TaW5 [Cmmm, #65], ε_[001] = -3.6%, uniaxial by DFT-PBEsol => DOS within ~0.2 eV of EF 0.368 states/eV per atom, elastic strain energy 25.09 meV/atom, uniaxial tensile stress (negative in compression) -13.97 GPa
TiNb5 [C2/m] by HISS => DOS within ~0.2 eV of EF 1.036 states/eV per atom
HfTe2 [P63mc, #186], cell parameters taken from TiTe2 by rVV10 => DOS within ~0.2 eV of EF 0.343 states/eV per atom
Ni2TaAl3 [Cmmm, #65], cell parameters taken from Ti2TaAl3 by DFT-HSE06 => DOS within ~0.2 eV of EF 0.440 states/eV per atom
Cu3Si2 [R-3m, #166], +3.38% shear, axes [0001] and [1-100] by vdW-DF2 => DOS within ~0.2 eV of EF 0.312 states/eV per atom, elastic strain energy 1.962 meV/atom, shear stress τ 1.347 GPa
TaNbP2 [Pmm2] by DFT (LDA) => DOS within ~0.2 eV of EF 0.111 states/eV per atom
Hf3ZrSn2 [P-4m2, #115], -1.5% equibiaxial strain in (001) by WC => DOS within ~0.2 eV of EF 0.676 states/eV per atom
Ba2LaZrO6 [C2/m], -0.8% uniaxial strain along [010] by DFT-PBEsol => DOS within ~0.2 eV of EF 0.961 states/eV per atom, elastic strain energy 0.387 meV/atom, uniaxial tensile stress (negative in compression) -1.027 GPa
Zr5Mo [C2/m, #12], +2.4% equibiaxial strain in (001) by DFT-PBEsol => DOS within ~0.2 eV of EF 1.367 states/eV per atom, elastic strain energy 11.91 meV/atom, mean in-plane stress (negative in compression) 3.573 GPa
InSbO2 [P63/mmc, #194] by DFT-PBEsol => DOS within ~0.2 eV of EF 0.159 states/eV per atom
BaCaAlAu2 [I-4m2, #119] by r2SCAN-L => DOS within ~0.2 eV of EF 0.663 states/eV per atom
La2RuC [Immm, #71] by optB88-vdW => DOS within ~0.2 eV of EF 0.890 states/eV per atom, mean carrier speed at the Fermi energy 3.531 10⁵ m/s
Zr3Pt [Pm-3n, #223], cell parameters taken from Ti3Pt by DFT-PBEsol => DOS within ~0.2 eV of EF 0.913 states/eV per atom
TiWTaC3 [P3m1, #156] by WC => DOS within ~0.2 eV of EF 0.364 states/eV per atom
Pt5Pd [Cmmm, #65] by DFT-HSE06 => DOS within ~0.2 eV of EF 1.228 states/eV per atom
InBSb2 [P-4m2, #115], +2% [100] uniaxial strain, lateral dimensions fixed by AM05 => DOS within ~0.2 eV of EF 0.129 states/eV per atom
BaZnIn3 [I4mm, #107] by r2SCAN+SOC => DOS within ~0.2 eV of EF 0.342 states/eV per atom
Ca2NiAuN [P4/mmm, #123] by OFR2 (remark: doubtful: the average over energy may be far from the value at the Fermi level itself, and can even change the other way) => DOS within ~0.2 eV of EF 0.469 states/eV per atom
PbTe3 [P4/mmm, #123], cell parameters taken from SnTe3 by DFT-HSE06 (remark: doubtful: the k-mesh, or the interpolation on it, may be too coarse) => DOS within ~0.2 eV of EF 0.319 states/eV per atom, mean carrier speed at the Fermi energy 14.19 10⁵ m/s
SrPtGa2Si [I4mm, #107], cell parameters taken from SrPtAl2Si by rMS-RPBEl => DOS within ~0.2 eV of EF 0.373 states/eV per atom
In4NP2As [R3m], at 8 GPa by v2-sregTM => DOS within ~0.2 eV of EF 0.070 states/eV per atom
PbGe [P63mc, #186], cell parameters taken from SnGe by TM => DOS within ~0.2 eV of EF 0.095 states/eV per atom
SrPdAuAg [I-4m2], on the lattice of CaPdAuAg by HSE12s => DOS within ~0.2 eV of EF 0.208 states/eV per atom, mean carrier speed at the Fermi energy 10.03 10⁵ m/s
Pt2AuZn [Pmm2, #25] by DFT-r2SCAN => DOS within ~0.2 eV of EF 0.380 states/eV per atom, mean carrier speed at the Fermi energy 6.871 10⁵ m/s, ħω_p (directional average) 5.945 eV, direction-averaged ρλ 11.13 10⁻¹⁶ Ω m²
cubic BaNbO3 by AM05 => DOS within ~0.2 eV of EF 0.244 states/eV per atom
TiAg2 [Cmcm, #63] by OFR2 (remark: not the ground state) => DOS within ~0.2 eV of EF 0.430 states/eV per atom, spin polarization P close to the Fermi level 20.95 %, largest local spin magnetic moment μ_spin 0.544 Bohr magnetons
TiSTe [P3m1, #156] by PBEsol+SOC => DOS within ~0.2 eV of EF 0.540 states/eV per atom
CaFe2Al3 [P4/mmm, #123] by MS2 => DOS within ~0.2 eV of EF 0.467 states/eV per atom, spin polarization P close to the Fermi level -10.02 %, largest local spin magnetic moment μ_spin 2.132 Bohr magnetons
TaTiMoS6 [P3m1, #156] by HSE06+D3(BJ) => DOS within ~0.2 eV of EF 0.251 states/eV per atom
WAu3 [P63/mmc, #194] by DFT (LDA) => DOS within ~0.2 eV of EF 0.875 states/eV per atom
Ir2CdGa [P4/mmm] by DFT-HSE06 => DOS within ~0.2 eV of EF 0.214 states/eV per atom, mean carrier speed at the Fermi energy 10.06 10⁵ m/s, modulus of rigidity (Hill average) 90.94 GPa, aggregate Young's modulus Y (VRH) 237.7 GPa, elastic modulus C11 321.5 GPa, elastic modulus C12 151.2 GPa
HfAgZnIn [P4mm, #99] by DFT-PBEsol => DOS within ~0.2 eV of EF 0.440 states/eV per atom, mean carrier speed at the Fermi energy 5.616 10⁵ m/s, modulus of rigidity (Hill average) 43.10 GPa, aggregate Young's modulus Y (VRH) 114.0 GPa, elastic modulus C11 152.9 GPa, elastic modulus C12 80.97 GPa